DFT results

Calculations on alpha-Sr2VO4 with r2SCAN+rVV10 yield a density of states within about 0.2 eV of the Fermi energy of 0.280 states/eV per atom, a DOS spin polarization near EF of 96.79 % and a maximum local spin moment of 0.792 μB.